Within r²SCAN, Ca7Pd2Au2 (No. 44) is found to have a density of 4.83 g/cm3, a signed distance to the hull of all other phases (positive above) of 19 meV/atom, a cohesive energy of 3.31 eV/atom and a density of states at the Fermi level of 0.45 per eV per atom.